First-principles data

HSE03 predicts that BaSr2Sn3O6 in C2 (-2.4% biaxial strain in the (001) plane) has a calculated band-gap energy of 0.56 eV.
DFT-PBE predicts that F1 H2 Sc1 in P4/mmm, No. 123 has an effective mass of electrons of 1.04 m_0.
RPBE gives CoPd2Ni in P4/mmm a magnetic moment per atom of 0.85 μB per atom.
DFT-PBE gives Hf2 O9 Pb3 Zr1 in P4mm, No. 99 a calculated minimum direct band gap of 2.568 eV.